Q: What does rev-vdW-DF2 with spin-orbit coupling give for a bilayer of GaSe-type Ga2SeTe (Te-Ga-Ga-Se from the bottom) on SnSe2 in AbC BaaB stacking (stacking sequence read from the bottom up, capital letters denote anions, lattice-matched by strain) (remark: not checked against measurements; rough, as the gap is nearly or fully closed)?
A: The valence band maximum relative to the vacuum above (at Γ) is -5.150 eV, the share of the valence band maximum on layer 1 from the bottom is 0.00 %, the share of the valence band maximum on layer 2 from the bottom is 100 %, the conduction band minimum relative to the vacuum above (at M) is -5.467 eV, the share of the conduction band minimum on layer 1 from the bottom is 96 % and the share of the conduction band minimum on layer 2 from the bottom is 4 %.

Q: What does DFT-LDA give for monolayer AlSe (GaSe type) on monolayer SnS2, antiparallel-stacked, AbC AccA (stacking sequence read from the bottom up, capital letters denote anions, lattice-matched by strain) (remark: not checked against measurements)?
A: The valence band maximum relative to the vacuum above is -5.989 eV and the conduction band minimum relative to the vacuum above is -5.283 eV.

Q: What does HSE06 on r2SCAN+rVV10 geometries give for SnSSe (S-Sn-Se from the top) on ZrSe2 in the AbC BcA stacking (stacking sequence read from the bottom up, capital letters denote anions, lattice-matched by strain) (remark: not checked against measurements)?
A: The valence band maximum relative to the vacuum above (at Γ) is -6.477 eV, the share of the valence band maximum on layer 1 from the bottom is 99 %, the share of the valence band maximum on layer 2 from the bottom is 1 %, the conduction band minimum relative to the vacuum above (at M) is -5.472 eV, the share of the conduction band minimum on layer 1 from the bottom is 76 % and the share of the conduction band minimum on layer 2 from the bottom is 24 %.

Task: estimate the r2SCAN+rVV10 result for Janus monolayer NbOClBr of NbOI2 type with Cl on top and Br on the bottom (optimized from a polar starting geometry) (remark: not checked against measurements).
Answer: valence band maximum relative to the vacuum above (at X) -6.349 eV and conduction band minimum relative to the vacuum above (at Y) -5.256 eV

Task: estimate the r2SCAN+rVV10 result for a bilayer of PtSSe (Se-Pt-S from the bottom) on PtSe2 in AbC BaC stacking (sites lettered from the bottom, anions in capitals, strained to a common lattice) (remark: not checked against measurements).
Answer: valence band maximum relative to the vacuum above (at 0.24 of the way from Γ to K) -6.284 eV, share of the valence band maximum on layer 1 from the bottom 54 %, share of the valence band maximum on layer 2 from the bottom 46 %, conduction band minimum relative to the vacuum above (at 0.50 of the way from Γ to M) -5.237 eV, share of the conduction band minimum on layer 1 from the bottom 59 % and share of the conduction band minimum on layer 2 from the bottom 41 %

Q: What does HSE06 on r2SCAN+rVV10 geometries give for a bilayer of GaSe-type Ga2SeTe (Se-Ga-Ga-Te from the bottom) on ZrSe2 in AbC AbbA stacking (stacking sequence read from the bottom up, capital letters denote anions, lattice-matched by strain) (remark: not checked against measurements)?
A: The valence band maximum relative to the vacuum above (at Γ) is -5.322 eV, the share of the valence band maximum on layer 1 from the bottom is 0.00 %, the share of the valence band maximum on layer 2 from the bottom is 100 %, the conduction band minimum relative to the vacuum above (at M) is -4.631 eV, the share of the conduction band minimum on layer 1 from the bottom is 98 % and the share of the conduction band minimum on layer 2 from the bottom is 2 %.

Q: What does optB86b-vdW give for a bilayer of boron phosphide on WSSe (Se-W-S from the bottom) in AbA Bc stacking (stacking sequence read from the bottom up, capital letters denote anions, lattice-matched by strain) (remark: not checked against measurements)?
A: The valence band maximum relative to the vacuum above is -5.331 eV and the conduction band minimum relative to the vacuum above is -4.456 eV.

Task: estimate the rev-vdW-DF2 with spin-orbit coupling result for a parallel bilayer of GeI2 in AbC BcA stacking (sites lettered from the bottom, anions in capitals) (remark: not checked against measurements).
Answer: valence band maximum relative to the vacuum above (at 0.23 of the way from Γ to M) -5.865 eV, share of the valence band maximum on layer 1 from the bottom 50 %, share of the valence band maximum on layer 2 from the bottom 50 %, conduction band minimum relative to the vacuum above (at Γ) -3.961 eV, share of the conduction band minimum on layer 1 from the bottom 50 % and share of the conduction band minimum on layer 2 from the bottom 50 %

Q: What does rev-vdW-DF2 with spin-orbit coupling give for a parallel bilayer of H-WTe2 on GaS in AbbA CaC stacking (stacking sequence read from the bottom up, capital letters denote anions, lattice-matched by strain) (remark: not checked against measurements)?
A: The valence band maximum relative to the vacuum above (at K) is -4.683 eV, the share of the valence band maximum on layer 1 from the bottom is 0.00 %, the share of the valence band maximum on layer 2 from the bottom is 100 %, the conduction band minimum relative to the vacuum above (at K) is -3.966 eV, the share of the conduction band minimum on layer 1 from the bottom is 0.00 % and the share of the conduction band minimum on layer 2 from the bottom is 100 %.

Q: What does DFT-LDA give for a stack of two α-In2Se3-type In2S3 quintuple layers in the AbBcA BaCcB configuration with their tetrahedrally coordinated sides at the outer surfaces (under -4% biaxial strain, stacking listed bottom to top, anions in uppercase) (remark: not checked against measurements; a layer's own planes slip at some shifts, so it may keep its form only by symmetry)?
A: The valence band maximum relative to the vacuum above is -5.251 eV and the conduction band minimum relative to the vacuum above is -4.308 eV.

Task: estimate the optB86b-vdW result for a bilayer of α-In2Se3-type Ga2Te3 (fourfold side down) in AbBcA BaAcB stacking (sites lettered from the bottom, anions in capitals) (remark: not checked against measurements; rough, as the gap is nearly or fully closed; a layer's own planes slip at some shifts, so it may keep its form only by symmetry).
Answer: valence band maximum relative to the vacuum above -5.236 eV and conduction band minimum relative to the vacuum above -5.296 eV

Q: What does r2SCAN+rVV10 give for a bilayer of HfSSe (S-Hf-Se from the bottom) in AbC AbC stacking (bottom-up stacking notation, uppercase anions) (remark: not checked against measurements)?
A: The valence band maximum relative to the vacuum above (at Γ) is -6.149 eV, the share of the valence band maximum on layer 1 from the bottom is 24 %, the share of the valence band maximum on layer 2 from the bottom is 76 %, the conduction band minimum relative to the vacuum above (at M) is -5.079 eV, the share of the conduction band minimum on layer 1 from the bottom is 68 % and the share of the conduction band minimum on layer 2 from the bottom is 32 %.

Task: estimate the HSE06 on r2SCAN+rVV10 geometries result for a bilayer of WSiGeN4 (N-Ge-N-W-N-Si-N from the bottom) on MoSi2N4 in AbBcBbA CbBaBbC stacking (stacking sequence read from the bottom up, capital letters denote anions, lattice-matched by strain) (remark: not checked against measurements).
Answer: valence band maximum relative to the vacuum above (at Γ) -5.217 eV, share of the valence band maximum on layer 1 from the bottom 94 %, share of the valence band maximum on layer 2 from the bottom 6 %, conduction band minimum relative to the vacuum above (at K) -3.072 eV, share of the conduction band minimum on layer 1 from the bottom 100 % and share of the conduction band minimum on layer 2 from the bottom 0.00 %

Q: What does r2SCAN+rVV10 give for antiparallel bilayer CdI2 with AbC AcB stacking (bottom-up stacking notation, uppercase anions) (remark: not checked against measurements)?
A: The valence band maximum relative to the vacuum above (at 0.18 of the way from Γ to M) is -6.588 eV, the share of the valence band maximum on layer 1 from the bottom is 52 %, the share of the valence band maximum on layer 2 from the bottom is 48 %, the conduction band minimum relative to the vacuum above (at M) is -3.827 eV, the share of the conduction band minimum on layer 1 from the bottom is 41 % and the share of the conduction band minimum on layer 2 from the bottom is 59 %.

Task: estimate the rev-vdW-DF2 result for a bilayer of BiTeI (Te-Bi-I from the bottom) on BiTeI (I-Bi-Te from the bottom) in AcB AcB stacking (bottom-up stacking notation, uppercase anions) (remark: not checked against measurements).
Answer: valence band maximum relative to the vacuum above -5.614 eV and conduction band minimum relative to the vacuum above -4.597 eV

Task: estimate the GGA-PBEsol result for an NbOI2-type monolayer of NbOF2 (relaxed from a polar start) (remark: not checked against measurements; another form is lower than the polar one).
Answer: valence band maximum relative to the vacuum above -6.046 eV and conduction band minimum relative to the vacuum above -5.809 eV